Computed values

1. AsGeSe [Pnna, #52], Fe_i center: r²SCAN+rVV10 with HSE06 band edges (remark: a lower state may be missing; less sure for a partly filled d or f shell) (+1/+2) level relative to the valence band maximum 0.74 eV, (+1/+2) level's depth below the conduction band minimum 1.53 eV, (0/+1) level relative to the valence band maximum 1.53 eV, (0/+1) level's depth below the conduction band minimum 0.73 eV, (-1/0) level relative to the valence band maximum 2.17 eV, (-1/0) level's depth below the conduction band minimum 0.10 eV